Q: What does ωB97M-V/SMD//B3LYP-D4 give for Hf-O bond breaking by HF(aq) in HfO₂ modeled as a Hf(OH)₃-OHf(OH)₃ cluster (2 additional explicit water molecules, 1 M etchant, alternative to the lowest pathway found, incoming group binds to the metal first) (remark: this method missed its lab check; the metal has fewer neighbors than in many solids, so may react far more easily than its film; the metal may hold too few waters; ωB97M-V's barriers on metals are below measured ones; forms with a further bridge, which can be much lower, were left out)?
A: The Gibbs energy of activation at 25 °C taken as the largest increase from the reactants or any preceding minimum is 53.6 kJ mol⁻¹.

Task: estimate the r2SCAN ΔSCF on r2SCAN+rVV10 geometries result for an O atom (in C5HF6O2; bonded to C, and to In of the surface; one of 2 alike) of reacted hexafluoroacetylacetone (enol) (split into C5HF6O2 (on In) and H (on O)) on bixbyite-phase In₂O₃ (111) surface after fluorination (3.4 × 10¹⁴ bridging F atoms/cm²) (adsorbate coverage of 0.56 per nm²) (remark: its lab check passed, but had no case like this; other products may be lower).
Answer: O 1s BE (vs. E_vac of the adsorbate-free surface, one-point calibration to experiment) 537.70 eV, O 1s binding energy shift relative to the substrate peak 2.31 eV, O 1s core-level shift excluding final-state screening, relative to the same line of the substrate 1.31 eV and relaxation contribution to the O 1s chemical shift with respect to the substrate peak 1.00 eV

Q: What does HSE06 on r2SCAN geometries give for F interstitial at the perfect 60° dislocation in elemental silicon (Fd3̄m, cubic) (Burgers vector 1/2⟨110⟩, line along ⟨110⟩, glide plane (111), core structure: glide set, with a 5/7 ring and its core atoms paired along the line, one defect per 15.4 Å of line) (remark: not checked against measurements)?
A: The thermodynamically stable defect charge state at the core, midgap Fermi level is 1 e, the equilibrium charge state q in the bulk for EF = E_VBM + Eg/2 is 1 e and the bulk defect level (+1/-1) above Ev is 0.83 eV.

Q: What does LAK ΔSCF on r2SCAN geometries give for the O atom (of those within 4 Å) whose 1s level changes most at an O vacancy (charge 0) in non-crystalline In-Ga oxide of metal composition In:Ga = 1:1 (remark: not checked against measurements; a learned potential made the glass; some sites may ionize in a larger cell; some sites aren't minima in HSE06; some sites include a lasting rearrangement of the glass)?
A: The average O 1s binding energy of the 3 sites bonded to 2 In and 2 Ga minus the average for O in the defect-free film is 0.07 eV, the mean O 1s binding energy of the 3 sites bound to 3 In minus that of all O atoms in the defect-free film is -0.53 eV, the average O 1s binding energy of the 3 sites bonded to 3 In and 1 Ga minus the average for O in the defect-free film is -0.07 eV and the average O 1s binding energy of the 5 sites bonded to 1 In and 2 Ga minus the average for O in the defect-free film is -0.20 eV.

Q: What does LAK on r2SCAN geometries give for P-4m2 GaAlAs₂ with 6.8×10²⁰ Si atoms/cm³ occupying 3.12% of the As positions (non-SOC calculation, ordered alloy host at its undoped r2SCAN lattice constants, periodic neutral impurity array) (remark: not checked against measurements)?
A: The ΔEV on doping (host-core aligned) is 0.125 eV, the spectral weight PKm(k) of the valence band edge state is 94 %, the silicon character of the valence band edge is 5.4 %, the conduction-band shift ΔEc relative to the undoped crystal, aligned at the host cores is 0.056 eV, the spectral weight PKm(k) of the conduction band edge state is 97 % and the CBM weight on Si is 0.4 %.

Q: What does HSE06 give for the Ga–vacancy complex (GaAl–VAl) in sapphire (aluminum(III) oxide) (charge -2, spin 1/2, about C1 symmetry, nucleus: O with 3 Al at 1.77 to 1.85 Å, 2.71 Å from the atom with the most spin)?
A: The smallest-magnitude principal value of the ¹⁷O hyperfine tensor is -0.04 MHz, the intermediate-magnitude principal value of the ¹⁷O hyperfine tensor is -0.08 MHz, the ¹⁷O principal hyperfine coupling constant (largest in magnitude) is -13.4 MHz and the core contribution to the ¹⁷O Fermi contact term is 3.36 MHz.

Q: What does rev-vdW-DF2 give for an ordered monolayer of the thiol C12H23F3S (R-SH → RS* + H*, R = 12,12,12-trifluorododecyl, H* on a surface anion) on pristine (110) surface of rutile TiO₂ (remark: this kind of calculation missed its lab check; sensitive to the slab's thickness; at one density or more, not every molecule is bonded to the surface; at one density or more, protons moved, so the layer isn't quite the equation's product)?
A: The grafting density giving the lowest per-molecule energy (of 2.61, 3.49 and 3.92) is 2.61 molecules/nm².

Task: estimate the HSE06 result for missing oxygen atom in amorphous Sn-Zn oxide with an Sn-to-Zn atomic ratio of 2:1 (mean over 5 sampled sites, local environment of O: 2 Sn + 1 Zn) (remark: a learned potential made the glass; not checked against measurements).
Answer: smallest single-jump barrier for the vacancy to move, charge +2 0.69 eV

Q: What does PBEsol on HSE06 geometries give for an O vacancy (charge +1; spin moment 1 μB; 2.0 Å into the amorphous SiO2 from the interface at the Si face (0001) of 4H-SiC; nearest its centre are O at 1.6 Å, Si at 1.9 Å and C at 2.2 Å) in a stack of SiO₂ (nitrided) on SiC (4H polytype, polar planes) (remark: atoms' shifts narrowly missed their lab check; one small model of the interface; atoms move off their sites; the carrier is trapped on other atoms nearby)?
A: The initial-state C 1s binding energy shift due to the defect, for a single atom 3.4 Å from the defect centre is 0.34 eV, the defect-induced initial-state Si 2p binding-energy shift for one atom 3.6 Å from the defect center (lower-valued of 2 site types at that distance) is 0.29 eV, the defect-induced ΔEB(Si 2p) (initial state, one atom 3.6 Å from the defect center, higher of 2 distinct values there) is 0.54 eV and the initial-state C 1s binding energy shift due to the defect, for a single atom 3.8 Å from the defect centre is 0.70 eV.

Q: What does a mean-field microkinetic model on rev-vdW-DF2 (worse than guessing on published processes) give for thermal ALD of Ni on Ni(111) from Ni(Me-amd)2, then (CH3)2NNH2 (doses: 10 Pa for 2 s then 100 Pa for 10 s, with 5 s purges, Me-amd: N,N'-dimethylacetamidinate) (remark: this model missed its lab check; the model has no sink for the precursor's carbon, so any that stays limits growth; self-limited growth, with solid C favoured)?
A: The net growth per cycle (GPC) of Ni at 400 °C is 0.51 atoms/nm².

Task: estimate the r2SCAN result for an As dangling bond (backed by one As, one Ga and one In) near the interface of Al2O3 on As-terminated In0.5Ga0.5As(001) (1.3 Å into the In0.5Ga0.5As from interface 1, the upper As-terminated (001) face of In0.5Ga0.5As against Al2O3, total charge 0, reaction: As-H → bare As + H on a nearby anion) (remark: one path at one site in one model; the products have a lower arrangement; only H's modes are counted; not checked against measurements).
Answer: ZPE correction to the forward barrier (H) -0.067 eV, zero-point energy contribution to the forward reaction barrier for deuterium -0.047 eV, change in reverse barrier height due to zero-point energy, H case -0.163 eV, change in reverse barrier height due to zero-point energy, D case -0.115 eV, change in reaction energy due to zero-point energy, for hydrogen 0.095 eV and difference in zero-point energy between products and reactants, with deuterium 0.068 eV

Q: What does PBEsol on rescaled r2SCAN geometries give for an unsupported 0.72-nm-thick nanosheet with (100) faces, made of triniobium aluminide (Pm3̄n, cubic) (5-layer slab, Al/Nb-terminated on both sides) (remark: this method missed its lab check on elements' work functions)?
A: The work function is 4.27 eV.

Task: estimate the r2SCAN ΔSCF result for an O atom (neighbours Zn at 1.98 Å (which has 4 O), Zn at 2.01 Å (3 O), In at 2.14 Å (6 O), In at 2.15 Å (6 O); 2.64 Å from the defect) at an O vacancy holding one H (charge -1; as H on metal; the missing O was bonded to 4 Zn; nearest metals Zn at 1.7 Å, Zn at 1.7 Å, Zn at 1.9 Å, Zn at 2.3 Å and Zn at 3.2 Å) in amorphous In-Zn oxide (In:Zn = 1:2) (remark: not checked against measurements; a learned potential made the glass; it may ionize in a larger cell; metals trap two of the electrons, and in HSE06 such forms are almost never as stable as charge +1; without the cell's charged background, about 0.2 eV higher per unit of positive charge).
Answer: O 1s core-level shift (CLS) from the mean O binding energy in the pristine film -0.09 eV

Task: estimate the rev-vdW-DF2 result for an ordered monolayer of the phosphonic acid C12H24F3O3P (R-PO(OH)2 → RPO3H* + ½ H2, R = 12,12,12-trifluorododecyl) on bare (110)-oriented NiAl surface (areal density 3.46 nm⁻², 2-molecule supercell) (remark: this kind of calculation missed its lab check; such changes were mostly too negative).
Answer: work function change upon coating -0.55 eV

Q: What does r2SCAN give for Sc at the Mo(001)/TiN(001) coincidence interface (solute at an Mo site, 1.8 Å from the interface plane, 0.79 nm² of interface per solute atom, matching 8:9 surface unit cells, rotated 45°, TiN at -0.7% and -0.7% strain) (remark: not checked against measurements; an idealized interface, with no sites tried inside the TiN)?
A: The E_seg vs. substitutional solute in bulk Mo (E_seg < 0: segregation favored) is -0.17 eV.

Q: What does PBEsol give for the band of the up-and-down vibration of H bonded to three Mo (mixed with the in-plane vibration of H bonded to three Mo; one mode per cell) at the reacting site before the step Et* + H* → C2H6 (earlier: C2H6 dissociates at a bond to H) on clean Mo(110) surface (lateral cell size 1.1 nm²) (remark: such values missed their lab check in r2SCAN+rVV10)?
A: The vibrational frequency in the harmonic approximation is 1126 cm⁻¹.

Q: What does PBEsol on HSE06 geometries give for the Mg–P complex (MgSi–PC) in 4H-carborundum (4H polytype, charge +2, spin 3/2, on the quasi-cubic site of C and the quasi-cubic site of Si, about C3v symmetry, nucleus: C with 4 Si at 1.93 to 1.97 Å and 1 Mg at 2.36 Å, 3.15 Å from the atom with the most spin)?
A: The carbon-13 contact hyperfine coupling is 7.94 MHz, the b(¹³C) (where A∥ = a + 2b) is -0.96 MHz and the spin density integrated over the atom's Voronoi cell is 0.062 electrons.

Task: estimate the PBEsol result for the band of the bend of CH bonded to two C and Ru (mixed with the skeletal bend at CH bonded to two C and Ru; the 7th highest in wavenumber of 7 such; 10 modes per cell) at the reacting site after the step RuCp2 → Ru(C5H5)* + C5H5* on Ru(0001) with hcp-site O at one-quarter-monolayer coverage in a (2×2) arrangement (lateral cell size 1.0 nm²) (remark: such values missed their lab check in r2SCAN+rVV10; the product may have lower forms).
Answer: intensity-weighted mean harmonic frequency 770 cm⁻¹

Q: What does r2SCAN+rVV10 give for the band of the O-H stretch of OH bonded to Si (one mode per cell) at the reacting site before the step B-O-H* + HfCl4 → B-O-HfCl3* + HCl (earlier: BCl3 binds at O-H and loses Cl as HCl, then H2O replaces the grafted group's Cl with OH, releasing HCl (twice)) on (101)-oriented alpha-cristobalite SiO₂ with 4.9 Q3 Si-OH surface sites per nm² (lateral cell size 1.6 nm²) (remark: such values missed their lab check in r2SCAN+rVV10)?
A: The vibrational frequency in the harmonic approximation is 3769 cm⁻¹, the anharmonic frequency (Morse estimate) is 3579 cm⁻¹ and the ν̃_harm with H replaced by ²H is 2745 cm⁻¹.

Task: estimate the HSE06-D3(BJ) on r2SCAN+rVV10 geometries result for one C atom on free-standing graphene with a single C vacancy whose 3 rim atoms are replaced by N (remark: barely checked against measurements).
Answer: binding energy at the most stable site (relative to the free atom, positive if bound) 7.46 eV and change in adsorption energy from the pristine sheet to the deepest site, negative if more strongly bound -6.49 eV

Q: What does HSE06 on r2SCAN geometries give for a Ga atom (neighbours O at 1.81, 1.85, 1.90 and 2.02 Å; nearest metal Ga at 3.15 Å; 1.64 Å from the defect) at an O vacancy (charge +2; the missing O was bonded to 3 Ga; nearest metals Ga at 1.6 Å, Ga at 2.3 Å, Ga at 3.0 Å, Ga at 3.2 Å and Ga at 3.3 Å) in amorphous In-Ga-Zn oxide (In:Ga:Zn = 1:4:1) (remark: such values missed their lab check; a learned potential made the glass; includes a lasting rearrangement of the glass)?
A: The C_Q(⁷¹Ga) is 26.2 MHz and the electric-field-gradient (EFG) asymmetry η is 0.19.

Task: estimate the PBEsol on rescaled r2SCAN geometries result for the V_Ti–I complex in titanium disilicide (Fddd, orthorhombic) (4 Ti and 10 Si neighbouring I, after migration of one Si from its own sublattice to that of Ti) (remark: not checked against measurements; the small cell strains the interstitial, raising its energy).
Answer: ZPE-uncorrected E_bind(I_i–vacancy) with attraction taken as positive 2.80 eV and trapping energy of interstitial iodine at the vacancy (positive if trapping is favourable, including r2SCAN zero-point energy) 2.80 eV

Task: estimate the r2SCAN+rVV10 result for AlN in the flat-layer P6_3/mmc-type hexagonal structure (planarity imposed), with Li on 8.33% and V on 8.33% of cation sites (zero stress, one Al₄₀Li₄V₄N₄₈ special quasirandom structure (SQS)).
Answer: N effective coordination number 4.5 and d_mean(N), bond length 1.937 Å

Task: estimate the HISS result for N on O's site near the interface of amorphous HfO2 on amorphous InGaZn4O7 (6.5 Å into the amorphous InGaZn4O7 from interface 2, at a site bonded to 1 Ga + 1 In + 2 Zn, Fermi level at the VBM of amorphous InGaZn4O7, against N2 molecules and O2 molecules) (remark: one site in one model; includes a wider rearrangement of the stack; not converged with the cell's size; not checked against measurements).
Answer: formation energy of the +2 charge state -0.12 eV and formation energy of the +1 charge state 2.50 eV